First-principles data

Compound	Space group	System	Theory	Remark	Result
4H-SiC	-	substitutional germanium on the silicon site adjacent to substitutional boron on the carbon site, 4H, Q = +1, S = 1, h-site Si plus cubic (k) C site, pseudo-C1	PBEsol on HSE06 geometries	the ground state is unsure	net spin on all the B atoms 0.39 electrons; net spin on all the C atoms 1.26 electrons; net spin on all the Ge atoms 0.07 electrons; net spin on all the Si atoms 0.28 electrons
h-BN	P63/mmc	N on B's site next to N on B's site, at the measured lattice, charge -1, spin 1/2, about C1 symmetry	DFT-HSE06	a lower, rearranged state exists	net spin on all the B atoms 0.13 electrons; net spin on all the N atoms 0.87 electrons